Calculations on Cs3La3Te5S (Cm) with HSE (remark: doubtful: it includes the strain energy of another functional's geometry) yield an energy of mixing from CsLaTe2 and CsLaS2 in the R3m structure of 9.109 meV/atom.